Calculated properties

Task: estimate the PBE result for the (010) surface of lautite (CuAsS) (Pnma) (7.7 Å film).
Answer: D(E) averaged from about 0.2 eV below to about 0.2 eV above E$_F$ 0.321 states/eV per atom

Task: estimate the revPBE result for a thin (110)-oriented layer of Li$_2$GaPTe (about 10 Å thick (on the ordered crystal's own axes), with Ag for the outermost Li) (remark: doubtful).
Answer: D(E) averaged from about 0.2 eV below to about 0.2 eV above E$_F$ 0.329 states/eV per atom